[r2SCAN] TiTa5C6 (P-3m1): volume = 11.0 Å³/atom
[SevenNet-0 (machine-learned potential)] Ba3CdN2O (P4/mmm): bulk modulus = 50 GPa
[PBEsol] tetragonal Ca₂AlNbO₆ (I4/m): volume = 11.0 Å³/atom
[PBEsol] tetragonal CaMgPd₆ (P4/mmm): resistivity at 300 K = 14.6 μΩ cm